First-principles data

- tetragonal MoSi2 (molybdenum disilicide) in I4/mmm, No. 139, substitutional niobium impurity at the silicon site (Nb_Si): DFT (PBEsol) (remark: not checked against measurements) formation energy relative to the most stable Nb site in the extreme Mo-rich limit, where a native defect has zero formation energy 0.00 eV, formation energy relative to the most stable Nb site in the extreme Si-rich limit, where a native defect has zero formation energy 7.43 eV, formation energy above that of the most favorable Nb site, for chemical potentials at the middle of their allowed range 3.11 eV
- cubic RuAl (ruthenium aluminide) in Pm-3m, No. 221, substitutional niobium impurity at the aluminum site (Nb_Al): r2SCAN meta-GGA (remark: not checked against measurements) formation energy relative to the most stable Nb site in the extreme Ru-rich limit, where a native defect has zero formation energy 0.00 eV, formation energy relative to the most stable Nb site in the extreme Al-rich limit, where a native defect has zero formation energy 0.00 eV, formation energy above that of the most favorable Nb site, for chemical potentials at the middle of their allowed range 0.00 eV
- Al3Sc in Pm-3m, Nb on Al's site: r2SCAN meta-GGA (remark: not checked against measurements) formation energy relative to the most stable Nb site in the extreme Al-rich limit, where a native defect has zero formation energy 2.92 eV, formation energy relative to the most stable Nb site in the extreme Sc-rich limit, where a native defect has zero formation energy 0.00 eV, formation energy above that of the most favorable Nb site, for chemical potentials at the middle of their allowed range 1.19 eV